First-principles data

harmonic transition-state theory on optB88-vdW//rev-vdW-DF2 predicts that the reaction W((CH3)3CN)* → W(CH3C(CH2)(CH3)N)* + H* on Si-terminated tetragonal WSi2(112) (remark: the same calculation in rev-vdW-DF2 missed its lab check on barriers) has a log10 of the forward rate constant in s⁻¹ (200 °C) of -7.0, a log10 of the forward rate constant in s⁻¹ (300 °C) of -3.6, a log10 of the forward rate constant in s⁻¹ (400 °C) of -1.3 and a log10 of the backward rate constant in s⁻¹ (300 °C, per site at unit coverages) of -4.8.